Calculated properties

Y-Zn-Al compound Y3Zn9Al2 (space group C2/m, no. 12), Cd(Al), 1 of 4 replaced; PET-OMAD-S (machine-learned potential); energy of substitution 0.31 eV
Mg-Cu-In compound MgCuIn4 (space group I4/mcm, no. 140), Ag(Mg), 1 of 4 replaced; DFT (PBEsol); energy of substitution 0.08 eV
Zr-Au-Ag compound Zr6AuAg (space group Pm-3, no. 200), Zn(Ag), 1 of 4 replaced; PET-OMat-S (machine-learned potential); energy of substitution -0.44 eV
lanthanum iridium tin antimonide LaIr2SnSb (space group Cmme, no. 67), In(Sn), 1 of 6 replaced; DFT (r2SCAN); energy of substitution 0.24 eV
Nb2Co8NiAl (space group P3m1), Au substituting for Co (site 4 of 4), 1 in 24; DFT (r2SCAN) (remark: doubtful); energy of substitution 0.75 eV
SnGe3S2Te2 (space group Pm), Sb substituting for Ge (next to 1 S), 1 in 12; DFT (LDA) (remark: doubtful: it includes the strain energy of another functional's geometry); energy of substitution 0.53 eV
CoPt4Ni3Si8 (space group Pm), Au substituting for Pt (site 1 of 4), 1 in 8; r2SCAN+rVV10 (remark: doubtful: it includes the strain energy of another functional's geometry); energy of substitution 1.97 eV
D019 MoCo3 (space group P63/mmc), In substituting for Mo, 1 in 6; DFT (r2SCAN); energy of substitution 1.28 eV